{"compound": "In-Zn-O in the amorphous phase (In:Zn at. ratio 1:3)", "system": "H on metal at an O vacancy holding one H (charge +1)", "method": "DFT (r2SCAN)", "remark": "such values missed their lab check, which had only other elements; a learned potential made the glass; some sites aren't minima in HSE06; some sites include a lasting rearrangement of the glass", "average absolute quadrupolar coupling constant C_Q of H-2, 8 sites bonded to 2 Zn [MHz]": 0.050}
{"compound": "amorphous InGaZnO4 of low density (5.24 g/cm³)", "system": "H on metal at an O vacancy holding one H (charge -1; with two electrons trapped on metals)", "method": "LAK on r2SCAN geometries", "remark": "such values missed their lab check, which had only other elements; a learned potential made the glass; some sites may ionize in a larger cell; some sites include a lasting rearrangement of the glass; most sites are probably less stable than at charge +1", "²H C_Q magnitude (mean of 30 sites) [MHz]": 0.069, "min. absolute ²H QCC (C_Q, 30 sites) [MHz]": 0.042, "²H C_Q magnitude (max. of 30 sites) [MHz]": 0.098, "1σ scatter of absolute ²H C_Q values over 30 sites [MHz]": 0.015, "⟨abs(C_Q)⟩ of ²H over 10 sites bonded to 1 Ga and 1 Zn [MHz]": 0.073}